[r2SCAN] orthorhombic Mg6Ni6Sr (Immm): formation energy per atom = -0.05 eV atom⁻¹
[r2SCAN] orthorhombic GaNb (Cmcm): plasma energy ħω_p = 3.08 eV, square root of the mean-square Fermi velocity = 5.07 ×10⁵ m/s, ρ0 × λ = 28.2 ×10⁻¹⁶ Ω m², minimum plasma frequency = 2.68 eV, ωp,max = 3.27 eV, resistivity scaling figure of merit ρλ for the best axis = 25.6 ×10⁻¹⁶ Ω m²
[r2SCAN] hexagonal InPd5 (P-62m): imaginary part of the interband dielectric function at 3 eV = 10, imaginary part of the interband dielectric function at 5 eV = 5.5
[r2SCAN] perovskite-type BErRh3: elastic constant C11 = 379 GPa, elastic constant C12 = 111 GPa, elastic constant C44 = 77.7 GPa
[r2SCAN] monoclinic H3O8RbS2 (P21/c): shear modulus of elasticity = 7.8 GPa, Young's modulus (Y) = 20.2 GPa, Poisson's ratio (μ) = 0.29, mass per unit volume = 2.58 g/cm3, hydrostatic bulk modulus = 15.7 GPa, universal anisotropy index A^U = 0.48
[r2SCAN] La2Ru2Zn3 (C2/m): real part of the dielectric constant at a wavelength of 633 nm = 2.0, imaginary part of the dielectric function at 633 nm = 20
[r2SCAN] monoclinic rubidium fluorosulfite (P21/m): formation energy per atom = -1.92 eV atom⁻¹
[r2SCAN] In2Ni3S2 shandite: imaginary part of the interband dielectric function at 3 eV = 9.1, imaginary part of the interband dielectric function at 5 eV = 5.9
[r2SCAN] orthorhombic F5GdRb2 (Pnma), Mössbauer hyperfine parameters of 155Gd: isomer shift δ at the Gd site referred to a source embedded in SmPd3 = 0.58 mm/s, Mössbauer quadrupole coupling of gadolinium = -4.89 mm/s, electric field gradient Vzz at Gd = -11.1 ×10²¹ V/m², η of the EFG at Gd = 0.34
[r2SCAN+rVV10] monoclinic GeH2I2 (C2/m): electron effective mass me* along the b direction = 0.26 mₑ, electron mass parallel to the a-axis = 0.26 mₑ, me* along c = 4.8 mₑ
[r2SCAN] hexagonal CoIr (P-6m2): volume per atom = 12.9 A^3/atom
[r2SCAN+rVV10] rhombohedral Na7Se6U (R3): average Bader charge of Na = 0.84 e, average Bader charge of U = 2.03 e, average Bader charge of Se = -1.32 e
[r2SCAN] rhombohedral I6NbO18Rb2 (R-3): formation energy per atom = -0.83 eV atom⁻¹
[r2SCAN] rhombohedral AcCoH6 (R-3m): mh (∥ ab) = 12 mₑ, hole mass parallel to the c-axis = 12 mₑ
[r2SCAN+rVV10] rhombohedral AsTe3 (R-3m): real part of the dielectric constant at a wavelength of 633 nm = -35, imaginary part of the dielectric function at 633 nm = 4.4
[r2SCAN] monoclinic BaCoP (P21/c): volume per atom = 23.6 A^3/atom